DFT results

With r²SCAN+rVV10, we obtain for a free-standing (01-11) film of 6 cation layers cut from hexagonal (P-3m1) La2O3 (indexed on a 3.9 × 3.9 × 6.1 Å cell, 2×1 cell, with 1 × (O replaced by 2 Cl) on each face per 55 Å² cell) (remark: not checked against measurements) an average bond length of 2-fold coordinated surface Cl of 2.87 Å, an avg. Bader charge of surface Cl (CN = 2) of -0.76 e, an average bond length of 3-fold coordinated surface Cl of 2.97 Å, an avg. Bader charge of surface Cl (CN = 3) of -0.77 e, an average bond length of 3-fold coordinated surface O of 2.36 Å and an avg. Bader charge of surface O (CN = 3) of -1.35 e.